Computed values

At the MS-B86bl level, PbSn2Se2Te(11-20) surface (P3m1) (8.6-Å-thick slab) (remark: doubtful: it includes the strain energy of another functional's geometry) shows a surface energy of 0.16 J/m2. According to mBEEF, the (100) surface of SrTe2 (I4/mcm) (6.9 Å film) (remark: doubtful: it includes the strain energy of another functional's geometry) has a surface energy of 0.33 J/m2. At the PET-OMat-S (machine-learned potential) level, Ca6Zn5Sn(100) surface (Immm) (7.7-Å-thick slab) shows a surface energy of 0.56 J/m2. According to EAM (force field), the (110) surface of TaMo (I4/mmm) (11.2 Å film) has a surface energy of 2.50 J/m2. According to r²SCAN-L, CaPd2Au4(101) surface (I4/mmm) (12.7-Å-thick slab) (remark: doubtful: it includes the strain energy of another functional's geometry) has a surface energy of 1.01 J/m2. At the HISS level, the (101) surface of EuAgSeF (P4/nmm) (11.1 Å film) (remark: doubtful: it includes the strain energy of another functional's geometry) shows a surface energy of 0.62 J/m2. According to r²SCAN, MgSc2Au2(100) surface (P4/mbm) (11.5-Å-thick slab) has a surface energy of 1.52 J/m2. At the optB86b-vdW level, the (100) face of Bi2Se3 (bismuth selenide) (P21/m) (14.4-Å-thick slab) (remark: doubtful: it includes the strain energy of another functional's geometry) shows a surface energy of 0.25 J/m2. According to r²SCAN, Zr3Nb2N5(100) surface (C2/m) (9.2-Å-thick slab) has a surface energy of 2.54 J/m2. According to r²SCAN, the (110) surface of Sc5Sb4S (I4/mmm) (5.7 Å film) has a surface energy of 0.51 J/m2. According to HSE06, Au2Ag(001) surface (I4/mmm) (6.1-Å-thick slab) (remark: doubtful: it includes the strain energy of another functional's geometry) has a surface energy of 0.88 J/m2. At the r²SCAN+rVV10 level, CoCu2Al(010) surface (C2/m) (5.4-Å-thick slab) (remark: doubtful: it includes the strain energy of another functional's geometry) shows a surface energy of 2.22 J/m2. At the r²SCAN+D4 level, MgZn2S3(100) surface (I-4m2) (5.8-Å-thick slab) (remark: doubtful: it includes the strain energy of another functional's geometry) shows a surface energy of 0.72 J/m2. According to PBEsol, the (110) surface of TiTa2Nb2 (C2/m) (4.3 Å film) has a surface energy of 2.62 J/m2. According to HSE06, HfTa4Si3(101) surface (I4/mcm) (9.0-Å-thick slab) (remark: doubtful: it includes the strain energy of another functional's geometry) has a surface energy of 2.04 J/m2. According to HSE06, La5FeAg2(010) surface (Pbam) (18.3-Å-thick slab) (remark: doubtful: it includes the strain energy of another functional's geometry) has a surface energy of 0.63 J/m2. At the PET-OMat-S (machine-learned potential) level, Cs2HgSnTe4(100) surface (I-42m) (13.5-Å-thick slab) shows a surface energy of 0.11 J/m2. At the PET-MAD-S 1.6 (machine-learned potential) level, PtAuSn4(101) surface (P4/mmm) (15.2-Å-thick slab) shows a surface energy of 0.52 J/m2. At the r²SCAN+SOC level, the (10-10) surface of Ta2NbP3 (R32) (4.9 Å film) (remark: doubtful: it includes the strain energy of another functional's geometry) shows a surface energy of 2.44 J/m2. At the PBEsol level, NbW4Mo5(101) surface (P4/mmm) (9.3-Å-thick slab) shows a surface energy of 3.79 J/m2. According to PBEsol, Hf2NbCN2(100) surface (I4mm) (9.5-Å-thick slab) has a surface energy of 3.08 J/m2. At the HSEsol level, MgHgZn2S4(11-20) surface (R3m) (5.9-Å-thick slab) (remark: doubtful: it includes the strain energy of another functional's geometry) shows a surface energy of 0.46 J/m2. At the HSE06 level, the (100) surface of MgLaSn (I4/mmm) (6.8 Å film) (remark: doubtful: it includes the strain energy of another functional's geometry) shows a surface energy of 1.11 J/m2. According to PBEsol, Ga3BN2P2(11-20) surface (P3m1) (6.7-Å-thick slab) has a surface energy of 0.56 J/m2.